Simulation summary

interstitial H in amorphous In-Ga-Zn oxide (In:Ga:Zn = 3:2:1), mean over samples, Fermi level at the conduction band minimum, against ½H2 | DD-PBE0 (remark: a learned potential made the glass; the activation energy is too high, to judge by measurements) | formation energy of the most stable site plus percolation barrier for migration, charge +1: 0.48 eV
an O vacancy in amorphous In-Ga-Zn oxide (In:Ga:Zn = 1:1:2), 162-atom sample no. 7, Fermi level at the conduction band minimum, against ½O2 | r2SCAN (remark: a learned potential made the glass; not checked against measurements; corrected for the glass's own relaxation) | formation energy of the most stable site plus percolation barrier for migration, charge +2: 3.62 eV
H interstitial in an amorphous In-Zn mixed oxide (In:Zn = 2:1 by moles of metal), 168-atom sample no. 5, Fermi level at the conduction band minimum, against ½H2 | HISS (remark: a learned potential made the glass; the activation energy is too high, to judge by measurements) | formation energy of the most stable site plus percolation barrier for migration, charge +1: 0.16 eV
an O vacancy in amorphous In-Ga-Zn oxide (In:Ga:Zn = 3:1:1), 168-atom sample no. 3, Fermi level at the conduction band minimum, against ½O2 | HISS (remark: a learned potential made the glass; not checked against measurements; the highest saddle's energy is only estimated) | formation energy of the most stable site plus percolation barrier for migration, charge +2: 4.29 eV
interstitial H in amorphous In2O3, 180-atom sample no. 3, Fermi level at the conduction band minimum, against ½H2 | r2SCAN (remark: a learned potential made the glass; the activation energy is too high, to judge by measurements) | formation energy of the most stable site plus percolation barrier for migration, charge +1: -0.45 eV
H interstitial in an amorphous Ga-Zn mixed oxide (Ga:Zn = 2:1 by moles of metal), 168-atom sample no. 3, Fermi level at the conduction band minimum, against ½H2 | HSE06 (remark: a learned potential made the glass; the activation energy is too high, to judge by measurements) | formation energy of the most stable site plus percolation barrier for migration, charge +1: 0.93 eV
H interstitial in an amorphous In-Zn mixed oxide (In:Zn = 1:3 by moles of metal), 153-atom sample no. 4, Fermi level at the conduction band minimum, against ½H2 | r2SCAN (remark: a learned potential made the glass; the activation energy is too high, to judge by measurements) | formation energy of the most stable site plus percolation barrier for migration, charge +1: -0.03 eV
oxygen vacancy (V_O) in amorphous indium gallium oxide with In:Ga = 3:1, 180-atom sample no. 1, Fermi level at the conduction band minimum, against ½O2 | DD-PBE0 (remark: a learned potential made the glass; not checked against measurements) | formation energy of the most stable site plus percolation barrier for migration, charge +2: 3.36 eV